Rh ad-cluster of 3 atoms on Si(110) with full H termination, one H to each top Si atom (lowest energy found, reactions with the surface allowed) was studied in rev-vdW-DF2 (remark: the same calculation in r2SCAN+rVV10 missed its lab check; it reacts with the surface, and a lower structure may well be missing), where its −E_form per atom of the adsorbed cluster, relative to isolated adatoms (positive = stable) equals 0.82 eV, its ΔE per atom relative to bulk metal equals 0.87 eV and its binding energy per atom relative to free atoms (positive = bound) equals 5.24 eV.

Co4/Ti(0001) (lowest-lying isomer found, unreacted with the support) was studied in r²SCAN+rVV10 (remark: this method missed its lab check; the slab's magnetism may be an artefact; its magnetic state differs between methods), where its −E_form per atom of the adsorbed cluster, relative to isolated adatoms (positive = stable) equals 0.32 eV, its detachment energy of one atom to an isolated adatom equals 0.43 eV, its binding energy per atom relative to free atoms (positive = bound) equals 4.47 eV and its E_frag (2 + 2 atoms, fragments adsorbed) equals 0.35 eV.

Co_6 on clean MgO(100) (lowest-lying isomer found, unreacted with the support) was studied in rev-vdW-DF2 (remark: the same calculation in r2SCAN+rVV10 missed its lab check), where its −E_form per atom of the adsorbed cluster, relative to isolated adatoms (positive = stable) equals 1.87 eV, its detachment energy of one atom to an isolated adatom equals 3.06 eV, its ΔE per atom relative to bulk metal equals 1.98 eV, its binding energy per atom relative to free atoms (positive = bound) equals 3.19 eV, its E_frag (4 + 2 atoms, fragments adsorbed) equals 3.07 eV and its E_frag (3 + 3 atoms, fragments adsorbed) equals 3.26 eV.

a 2-atom Pt cluster on Ru(0001), with a full layer of H in fcc hollows (lowest form found, including any reaction with the surface) was studied in PBEsol (remark: the same calculation in r2SCAN+rVV10 missed its lab check; it reacts with the surface, and a lower structure may well be missing), where its −E_form per atom of the adsorbed cluster, relative to isolated adatoms (positive = stable) equals 0.71 eV and its ΔE per atom relative to bulk metal equals 0.87 eV.

an adsorbed copper cluster of 3 atoms on single-layer WSe2 (lowest-lying isomer found, unreacted with the support) was studied in rev-vdW-DF2 (remark: the same calculation in r2SCAN+rVV10 missed its lab check), where its −E_form per atom of the adsorbed cluster, relative to isolated adatoms (positive = stable) equals 0.76 eV, its detachment energy of one atom to an isolated adatom equals 1.02 eV, its ΔE per atom relative to bulk metal equals 1.83 eV and its binding energy per atom relative to free atoms (positive = bound) equals 1.77 eV.

a cluster of 3 Ti atoms on TiN(111) where the next N layer is replaced in full by O (lowest-lying isomer found, unreacted with the support) was studied in r²SCAN+rVV10 (remark: this method missed its lab check; its magnetic state differs between methods; an idealized termination), where its −E_form per atom of the adsorbed cluster, relative to isolated adatoms (positive = stable) equals -0.61 eV, its detachment energy of one atom to an isolated adatom equals -0.87 eV, its ΔE per atom relative to bulk metal equals 0.23 eV and its binding energy per atom relative to free atoms (positive = bound) equals 4.64 eV.

a 3-atom Ta cluster on θ-TaN(0001) with a full layer of NH in the sites of the next N (lowest energy found, reactions with the surface allowed) was studied in RPBE (remark: the same calculation in r2SCAN+rVV10 missed its lab check; it reacts with the surface, and a lower structure may well be missing; an idealized termination), where its −E_form per atom of the adsorbed cluster, relative to isolated adatoms (positive = stable) equals -0.34 eV, its ΔE per atom relative to bulk metal equals 0.07 eV and its binding energy per atom relative to free atoms (positive = bound) equals 7.41 eV.

a 5-atom Cu cluster on α-cristobalite SiO2(101) with 4.9 F per nm² (lowest form found, unreacted with the surface) was studied in PBEsol (remark: the same calculation in r2SCAN+rVV10 missed its lab check), where its −E_form per atom of the adsorbed cluster, relative to isolated adatoms (positive = stable) equals 1.92 eV, its detachment energy of one atom to an isolated adatom equals 2.38 eV, its ΔE per atom relative to bulk metal equals 2.07 eV, its binding energy per atom relative to free atoms (positive = bound) equals 2.01 eV and its E_frag (3 + 2 atoms, fragments adsorbed) equals 2.52 eV.

a 6-atom W cluster on hydroxylated α-Al2O3(0001), with 15.3 bridging OH per nm² (lowest form found, unreacted with the surface) was studied in rev-vdW-DF2 (remark: the same calculation in r2SCAN+rVV10 missed its lab check; rests on an intact structure that is metastable against reacting with the surface), where its −E_form per atom of the adsorbed cluster, relative to isolated adatoms (positive = stable) equals 4.16 eV, its ΔE per atom relative to bulk metal equals 3.31 eV, its binding energy per atom relative to free atoms (positive = bound) equals 5.42 eV, its E_frag (4 + 2 atoms, fragments adsorbed) equals 6.72 eV and its E_frag (3 + 3 atoms, fragments adsorbed) equals 6.67 eV.

Within r²SCAN+rVV10, a 6-atom Sb cluster on monolayer MoS2 (lowest form found, unreacted with the surface) (remark: this method missed its lab check) is found to have a −E_form per atom of the adsorbed cluster, relative to isolated adatoms (positive = stable) of 2.09 eV, a detachment energy of one atom to an isolated adatom of 2.58 eV, a binding energy per atom relative to free atoms (positive = bound) of 2.36 eV, an E_frag (4 + 2 atoms, fragments adsorbed) of 1.35 eV and an E_frag (3 + 3 atoms, fragments adsorbed) of 2.52 eV.

Within PBEsol, Co_5/graphene (lowest-lying isomer found, unreacted with the support) (remark: the same calculation in r2SCAN+rVV10 missed its lab check) is found to have a −E_form per atom of the adsorbed cluster, relative to isolated adatoms (positive = stable) of 1.41 eV, a detachment energy of one atom to an isolated adatom of 1.55 eV, a ΔE per atom relative to bulk metal of 2.64 eV, a binding energy per atom relative to free atoms (positive = bound) of 3.18 eV and an E_frag (3 + 2 atoms, fragments adsorbed) of 2.34 eV.

Within r²SCAN+rVV10, Ni6/Cu(111) (lowest-lying isomer found, unreacted with the support) (remark: this method missed its lab check) is found to have a −E_form per atom of the adsorbed cluster, relative to isolated adatoms (positive = stable) of 0.72 eV, a detachment energy of one atom to an isolated adatom of 1.02 eV, a ΔE per atom relative to bulk metal of 0.99 eV, a binding energy per atom relative to free atoms (positive = bound) of 3.86 eV, an E_frag (4 + 2 atoms, fragments adsorbed) of 1.54 eV and an E_frag (3 + 3 atoms, fragments adsorbed) of 1.26 eV.